face-centered cubic Ir(100) with randomly deposited, annealed F at an areal density of 7.6 atoms/nm², ensemble average over 2 supercells, each 118 Å² in surface area
functional: r2SCAN meta-GGA
remark: not checked against measurements
share of surface-reflected electrons that conserve k∥: 0.40
interband share of electron reflection: 0.43

bcc Mo(110) roughened by 0.25 monolayer of its own atoms on random lattice sites, mean of 2 samples, 112 Å² surface cell
functional: r2SCAN meta-GGA
remark: not checked against measurements
share of surface-reflected electrons that conserve k∥: 0.32
interband share of electron reflection: 0.40